[ωB97M-V//ωB97X-D3(BJ)] the gas-phase dissociation GeMe2(CF3)⁺ → GeMe(CF3)⁺ + CH3 (remark: not checked against measurements): dissociation energy (T = 0 K) = 3.66 eV
[rev-vdW-DF2] (0001) face of beta-Si₃N₄ carrying 6.0 NH₂ sites and 6.0 NH sites per nm², band of the antisymmetric N-H stretch of weakly hydrogen-bonded NH2 bonded to Si (one mode per cell) at the reacting site after the step N-H* + SiH3(NiPr2) → N-SiH3* + HNiPr2, 1.5 nm² cell (remark: such values missed their lab check in r2SCAN+rVV10; the product may have lower forms): band position (harmonic approximation) = 3491 cm-1
[r2SCAN+rVV10] pristine TiN(100), reaction [C4H9S]* + Ru(EtCp)(dmpd) → dmpd* + [C4H9S]Ru(EtCp) (Ru(EtCp)(dmpd) = (2,4-dimethylpentadienyl)(ethylcyclopentadienyl)ruthenium) at a full inhibitor layer of butanethiol (bound by BuSH → C4H9S* + ½ H2; 5.6 per nm²), 1.78 nm² cell (remark: not checked against measurements; from a constrained structure, not a true saddle; the reference layer relaxed to a lower form): saddle-point energy relative to the isolated reactants = 8.04 eV, ETS − EIS, with the adsorbed state as initial state (IS) = 8.50 eV
[scalar-relativistic r2SCAN] Zn–La pair (neutral atoms, isolated), lowest electronic state found, head-on collision, by centre-of-mass energy (remark: not checked against measurements): distance of closest approach at 300 eV = 0.882 Å, distance of closest approach at 1000 eV = 0.650 Å, distance of closest approach at 3000 eV = 0.4631 Å
[r2SCAN ΔSCF on r2SCAN+rVV10 geometries] SiO₂(101) (α-cristobalite, single SiOH: 4.9 nm⁻²), surface O atom (bonded to Si, and to B of the adsorbate; 0.3 Å below the adsorbate-free surface's top heavy atom) beside the adsorbed product of the step B-O-H* + Hf(NMe2)4 → B-O-Hf(NMe2)3* + HNMe2 (earlier: BCl3 binds at O-H and loses Cl as HCl, then H2O replaces the grafted group's Cl with OH, releasing HCl (twice)), coverage 0.61 per nm² (remark: its lab check passed, but had no case like this; the product may have lower forms): O 1s XPS binding energy referred to the vacuum level of the surface before adsorption and calibrated to a single measured peak = 537.92 eV, O 1s chemical shift referenced to the substrate's own O 1s line = -0.06 eV, initial-state contribution to the substrate-referenced oxygen 1s binding-energy shift = -0.09 eV, final-state contribution to the O 1s core-level shift relative to the substrate peak = 0.03 eV
[PBEsol (partly with r2SCAN force constants) + T-matrix and Boltzmann transport] zinc-blende AlAs (F-43m), Zr on Al's site, charge +1, no free-carrier scattering, 1e20 defects/cm³ (remark: the same calculation in r2SCAN missed its lab check on dopants that give free carriers): average phonon-defect scattering rate at 0.5 THz due to the mass difference only = 0.015 ns⁻¹, average phonon-defect scattering rate at 1 THz due to the mass difference only = 0.33 ns⁻¹, average phonon-defect scattering rate at 1.5 THz due to the mass difference only = 3.3 ns⁻¹, average phonon-defect scattering rate at 2 THz due to the mass difference only = 33 ns⁻¹, average phonon-defect scattering rate at 3 THz due to the mass difference only = 22 ns⁻¹, average phonon-defect scattering rate at 4 THz due to the mass difference only = 18 ns⁻¹
[DFT (r2SCAN)] monoclinic HfO₂ (P2₁/c, no. 14), N interstitial defect, in its lowest form at each charge (remark: not checked against measurements): charge-state +3 relaxation volume, Fermi level pinned to the valence band edge = 6.7 Å^3, ΔV_rel (q = +3, EF = EC) = 9.3 Å^3, rate of change of the formation energy with equibiaxial tensile strain in (001), charge +3, Fermi level at the top of the valence band = -116 meV/%, strain coefficient of the formation energy for uniaxial stress along [100], tension positive, charge state q = +3, EF = VBM = 37 meV/%
[harmonic transition-state theory on rev-vdW-DF2] SiHI₂* dissociation to SiI₂* + H* on the NiSi(111) surface exposing both Ni and Si (remark: this method missed its lab check on barriers; the surface itself rearranges; a bond is so stretched that an adsorbate may be little more than its pieces; no saddle, as the path falls straight to the products): log10 of the reverse reaction rate per site in s⁻¹ at unit coverages and 300 °C = 5.3